Calculated properties

Compound  Space group  Case  Theory  Result
Zr6Ta3Ir2Rh  Cmmm  +1.5% biaxial strain in the (100) plane  SG4  atomic volume 18.8 A^3/atom
SnPtTe4  Imma  -  r2SCAN  crystallographic density Dx 7.151 g/cm^3; mean NN distance 2.747 Å; lattice parameter along the a axis 8.066 Å; lattice parameter b 8.303 Å; lattice parameter c 11.43 Å; average nearest-neighbor distance at the 3-coordinate Te site 2.825 Å
LuZr3In2  P-3m1  -  r2SCAN  elastic tensor component C33 163.3 GPa; elastic tensor component C44 46.21 GPa; Poisson's ratio (Voigt–Reuss–Hill average) 0.277; polycrystalline P-wave velocity 4.365 km/s; polycrystalline shear wave velocity 2.426 km/s; elastic-constant Debye temperature TD 282.2 K
NaCuHgSiSSe3  P1  -  r2SCAN  conduction-band effective mass 0.15 m₀